Simulation summary

USb2 (uranium diantimonide) (space group P4/nmm, No. 129) by DFT-PBEsol -> a-axis lattice constant 4.254 Å, cell length c 8.511 Å, crystallographic density D_x 10.39 g/cc, mean NN distance 3.050 Å, shortest center-to-vertex distance in the U coordination polyhedron 3.071 Å, largest U–ligand distance in the first coordination shell 3.208 Å; vs lab value: a = 4.27, c = 8.75 Å (Fe2As type, x-ray diffraction), density = 10.04 g/cm³ (tetragonal)
CsIn4I5 (space group R-3m, No. 166) by vdW-DF3-opt2 (remark: doubtful: it includes the strain energy of another functional's geometry) -> E_f -0.92 eV per atom
Heusler NbCo2Al (space group Fm-3m), -1.5% uniaxial strain along [001] by PET-OMat-S (machine-learned potential) -> strain-induced change in total energy 2.158 meV atom⁻¹, σ (uniaxial, tension positive) -3.481 GPa
Zr6Al2PN (space group C2/m) by DFT-r2SCAN -> average distance from the Zr site to its first coordination shell 2.375 Å